BEEF-vdW gives As substituting for S in HgIn4P4S (space group R3m) (1 in 4) (remark: doubtful: the moment doesn't fit the electron count, so bands are partly filled on this k-mesh) a net spin moment of the cell of 0.550 μB and a largest spin moment on one atom of 0.106 μB.
r2SCAN+SOC gives AuCu5Sn4Bi2 (space group P3m1) a density of states within about 0.4 eV of the Fermi level of 0.385 states/eV per atom.
TM predicts that a neutral vacancy on the Pd sublattice in LaPdGaN (space group P4/nmm) (32-atom cell) has a density of states within about 0.4 eV of the Fermi level of 0.367 states/eV per atom.
r²SCAN predicts that Ge substituting for Bi (next to 6 Hf) in Hf3TiBi2P2 (space group P3m1) (1 in 8) has a lattice constant a of 3.783 Å, a lattice constant c of 13.14 Å, a mean distance from the doped site to its 6 nearest neighbours of 2.833 Å and a change in volume per atom of -1.406 %.
rMS-RPBEl gives Ba2SrFe2SnO9 (space group P-3m1) a net moment of 0.53 μB per atom.
r²SCAN predicts that the (001) surface of Ba5Sb4 (space group Cmce) (9.0 Å film) has an electron affinity of 1.47 eV.
LDA predicts that a neutral Se interstitial in Bi2Se3 (space group R-3c) (30-atom cell) has a calculated widest gap near the Fermi level of 0.567 eV and a calculated gap between filled and empty levels of 0.567 eV. Measurements on undoped Bi2Se3 (tetradymite type, R-3m) find a band gap of 0.28 eV.
r²SCAN predicts that Au substituting for Pd (14-fold site) in Pd3B (space group Pnma) (1 in 24) has a substitution energy of 0.57 eV.
GGA-PBEsol predicts that the (10-10) face of Rh2Pd7 (space group P-31m) (12.3 Å film) has a density of states within about 0.2 eV of the Fermi level of 2.082 states/eV per atom.
r²SCAN gives P substituting for O (4-fold site) in Sr3Sc2O5Te (space group P4/mmm) (5% P) a lattice constant c of 11.41 Å, a mean distance from the doped site to its 2 nearest neighbours of 2.439 Å and a change in volume per atom of 4.016 %.
r2SCAN+D3(BJ) predicts that a neutral vacancy on the In sublattice (site 6 of 8) in In8P5As3 (space group P3m1) (48-atom cell, from the pure elements) (remark: doubtful: it includes the strain energy of another functional's geometry) has a defect formation energy of 4.60 eV.
r²SCAN gives the (100) face of Ba2ScO4 (space group I4/mmm) (8.3 Å film) a surface energy of 0.83 J/m².